Simulation summary

According to DSH, F substituting for Cl (site 1 of 2) in CsK2InCl6 (R3) (1 in 18) has a computed widest gap near the Fermi level of 7.783 eV and a computed gap between filled and empty levels of 7.783 eV.